Q: What does DFT-LDA give for L12 Pt₃Ni (remark: doubtful)?
A: The density of electronic states g(E) within roughly 0.2 eV on either side of the Fermi level is 1.668 states/eV per atom, the avg. Fermi velocity vF is 2.831 10⁵ m/s and the degree of spin polarisation around EF is -41.18 %.